DFT results

We ran DFT-PBE on chromium monoselenide (CrSe) (#194) (remark: not the ground state) and found that its net magnetic moment μ is 1.6 Bohr magnetons per atom.
We ran DFT-r2SCAN on vanadium(IV) oxide(R) (under biaxial strain of +1.6% in the (100) plane) and found that its net magnetic moment μ is 0.3 Bohr magnetons per atom.
When Al4Ni2CoRu (#166) is calculated with WC, the net magnetic moment μ is 0.1 Bohr magnetons per atom.
We ran DFT-PBEsol on silver chromium dioxide (AgCrO2) (#12) (at the lattice parameters of NaCrO2) and found that its net magnetic moment μ is 0.0 Bohr magnetons per atom.
We ran DFT-PBE on VWS4 (#187) (under biaxial strain of -2% in the (0001) plane) and found that its net magnetic moment μ is 0.1 Bohr magnetons per atom.
When AgCo3 (#187) is calculated with DFT-PBEsol, the net magnetic moment μ is 1.2 Bohr magnetons per atom.
When RuPbO3 (#221) is calculated with DFT-PBEsol, the net magnetic moment μ is 0.2 Bohr magnetons per atom.
When VPbO3 (#99) (ferromagnetic configuration) is calculated with DFT-r2SCAN, the net magnetic moment μ is 0.2 Bohr magnetons per atom.
We ran RPBE on FeCo (#221) (+1% [111] uniaxial strain) and found that its net magnetic moment μ is 2.3 Bohr magnetons per atom. When unstrained FeCo (CsCl type (B2), Pm-3m) is measured, the saturation moment per atom is 2.35 μB (atomically ordered).
We ran DFT-PBEsol on WVO4 (#65) (at 5 GPa) and found that its net magnetic moment μ is 0.3 Bohr magnetons per atom.
When TiMnS2Br2 (#25) is calculated with TPSS, the net magnetic moment μ is 0.7 Bohr magnetons per atom.
When Cr2BaF10 (#42) is calculated with PBE+U, the net magnetic moment μ is 0.3 Bohr magnetons per atom.
We ran WC on NiCo5HfGe6 (#35) (at 15 GPa) and found that its net magnetic moment μ is 0.0 Bohr magnetons per atom.
When cubic perovskite potassium trifluoronickelate (#221) (under biaxial strain of -3% in the (001) plane) is calculated with DFT-PBE, the net magnetic moment μ is 0.0 Bohr magnetons per atom.
When AgMn3Cr4O12 (#204) is calculated with PBE+U, the net magnetic moment μ is 1.1 Bohr magnetons per atom.
When NbCrCSi (#160) (under biaxial strain of -2.4% in the (0001) plane) is calculated with DFT-r2SCAN, the net magnetic moment μ is 0.5 Bohr magnetons per atom.
We ran DFT-r2SCAN on PtVS2Se2 (#156) (at the lattice parameters of SnPtS2Se2) and found that its net magnetic moment μ is 0.2 Bohr magnetons per atom.
We ran DFT-PBEsol on Al2TiYO6 (#146) and found that its net magnetic moment μ is 0.1 Bohr magnetons per atom.
When CuScPCl (R3m) (on the lattice of CuScAsCl) is calculated with PBE+D3(BJ), the net magnetic moment μ is 0.1 Bohr magnetons per atom.
When Al2Tl3Mn (#150) is calculated with DFT-PBE, the net magnetic moment μ is 0.0 Bohr magnetons per atom.
When BiFeO3 (R3c) (+1% biaxial strain in the (10-10) plane) is calculated with DFT (LDA), the net magnetic moment μ is 0.5 Bohr magnetons per atom. When BiFeO3 (perovskite) is measured, the saturation moment per atom is 0.01 μB (in a saturating field, 5 K, weak ferromagnetism of canted antiferromagnet, epitaxial film, SQUID magnetometry).
We ran DFT-PBE on Ni3LiNa2O6 (#2) (under biaxial strain of -1.5% in the (010) plane) and found that its net magnetic moment μ is 0.2 Bohr magnetons per atom.
When CoMgNa2F7 (#74) is calculated with DFT-r2SCAN, the net magnetic moment μ is 0.0 Bohr magnetons per atom.
We ran PW91 on Co2Ir (I4/mmm) (at 5 GPa) and found that its net magnetic moment μ is 0.0 Bohr magnetons per atom.